Simulation summary

Crystal; Symmetry; System; Method; Remark; Equilibrium activation energy for diffusion by the Nb vacancy mechanism, relative to its most stable site (Nb-rich limit) [eV]; Equilibrium Ea for C-vacancy-assisted diffusion from the ground-state site, Nb-rich [eV]; Equilibrium Ea for Nb-vacancy-assisted diffusion from the ground-state site, C-rich [eV]; Equilibrium activation energy for diffusion by the C vacancy mechanism, relative to its most stable site (C-rich limit) [eV]
NbC (niobium(IV) carbide); Fm-3m, no. 225; Sb impurity, rich limits set by the pure elements or spontaneous vacancies, ignoring other compounds; r2SCAN; "this method missed its lab check; this route is in doubt"; 7.74; 5.52; 7.68; 5.71